Computed values

| Formula | Space group | Case | Functional | Remark | Result | measured |
|---|---|---|---|---|---|---|
| triclinic C12H11Cl3CoN6 | P-1, #2 | under an applied pressure of 2 GPa | rVV10 | - | largest spin moment on one atom 2.328 μB | - |
| tetragonal Mg4Sc5Ni | P4/mmm, #123 | under uniaxial strain of -1% in the [001] direction | HSE | - | density of states within about 0.2 eV of the Fermi level 0.576 states/eV per atom; energy relative to the unstrained cell 0.236 meV/atom; uniaxial stress, positive in tension -0.394 GPa | - |
| h-ditungsten trinitride | - | under uniaxial strain of +1.2% in the [0001] direction | LDA | - | density of states within about 0.2 eV of the Fermi level 0.425 states/eV per atom | - |
| cubic ZrS (zirconium monosulfide) | F-43m, #216 | - | RPA@r2SCAN | doubtful: it includes the strain energy of another functional's geometry | formation energy -1.08 eV per atom | - |
| cubic NiAg7 | Fm-3m, #225 | - | HISS | - | calculated band gap 0.00 eV | - |
| tetragonal NaNbO3 (sodium niobate) | P4mm, #99 | +5.4% [001]/[110] shear strain | LDA | doubtful | hole mass (harmonic mean over directions) 1.570 m_e | - |
| orthorhombic LuFeSi | Pnma, #62 | - | LDA | - | density of states within about 0.4 eV of the Fermi level 0.985 states/eV per atom | - |
| tetragonal Sc4As2PSe | P4/mmm, #123 | - | HISS | - | elastic constant C33 221.6 GPa; elastic constant C44 58.96 GPa; Poisson's ratio (Hill average) 0.216; longitudinal speed of sound in a polycrystal 6.484 km/s; transverse speed of sound in a polycrystal 3.903 km/s; elastic Debye temperature 475.1 K | - |
| C14H12Ag2F6N4O4 | P-1 | - | r2SCAN+rVV10 | - | electron effective mass 4.20 electron masses | - |
| tetragonal Pd3Ni3GeSi5 | P4mm, #99 | - | r²SCAN | - | lattice constant a 3.275 Å; lattice constant c 14.64 Å; density 7.491 g/cm³; mean distance to the nearest neighbour 2.360 Å | - |
| orthorhombic Sc5AsS4 | Immm, #71 | - | SCAN+rVV10 | - | volume 18.1 Å³ per atom | - |
| HfZrCu2Ga2 | P-3m1 | - | GGA-PBEsol | - | density of states within about 0.4 eV of the Fermi level 0.643 states/eV per atom | - |
| rhombohedral Sr2TeI2 | R-3m, #166 | - | HSE06+D3 | - | calculated smallest direct gap 4.168 eV; shear modulus (Hill average) 7.16 GPa; Young's modulus (Hill average) 18.12 GPa; elastic constant C11 34.44 GPa; elastic constant C12 8.97 GPa; elastic constant C13 6.47 GPa | - |
| cubic Os3Si | Fm-3m, #225 | - | rVV10 | - | volume 14.6 Å³ per atom | - |
| tetragonal Pb3CdSSe3 | P4mm, #99 | - | r²SCAN | - | formation energy -0.64 eV per atom | - |
| quaternary Heusler CrFeCoGe | - | +1.6% (001) biaxial strain, out-of-plane dimension fixed | SCAN+rVV10 | doubtful: the cells may be in different spin or electronic states, so their differences needn't come from the stated change | density of states within about 0.2 eV of the Fermi level 0.542 states/eV per atom; mean Fermi velocity 3.216 10⁵ m/s; spin polarisation near the Fermi level 27.24 %; largest spin moment on one atom 2.695 μB | - |
| tetragonal Al3Cu4 | I4/mmm, #139 | under uniaxial strain of +1% in the [001] direction | r²SCAN | - | lattice constant a 3.088 Å; lattice constant c 18.82 Å; density 6.203 g/cm³; mean distance to the nearest neighbour 2.522 Å; shortest distance from Al to its first shell of neighbours 2.496 Å; longest distance from Al to its first shell of neighbours 3.088 Å | unstrained Al3Cu4 (ζ): density = 5.6 g/cm³ |
| trigonal MnCo3Al2 | P-3m1, #164 | under uniaxial strain of +1.5% in the [0001] direction | PET-OMat-S (machine-learned potential) | - | volume 11.7 Å³ per atom | - |
| MgCd2Te3 | Imm2 | - | PET-MAD-S 1.6 (machine-learned potential) | - | volume 34.6 Å³ per atom | - |
| rhombohedral Pb2SnCdTe4 | R-3m, #166 | - | GW (G0W0 from r2SCAN) | - | calculated band gap 0.37 eV | - |
| NbCu3Al8 | C222 | at 12 GPa | MACE-MPA-0 (machine-learned potential) | - | volume 14.6 Å³ per atom | - |
| monoclinic AgHgInTe3 | Cm, #8 | - | LDA | - | formation energy -0.13 eV per atom | - |
| orthorhombic Pb2SnS3 | Amm2, #38 | - | HSE | - | calculated smallest direct gap 1.246 eV | - |
| orthorhombic V5Co | Cmmm, #65 | biaxially strained by +0.75% in the (001) plane | r²SCAN | - | density of states within about 0.2 eV of the Fermi level 0.879 states/eV per atom; energy relative to the unstrained cell 0.935 meV/atom; mean in-plane stress, positive in tension 1.703 GPa | - |